First-principles data

[WC] TaNbRu2Sb2 (space group P-4m2) (remark: doubtful: it includes the strain energy of another functional's geometry): enthalpy of mixing ΔH_mix from the F-43m end members TaRuSb and NbRuSb = -1.404 meV/atom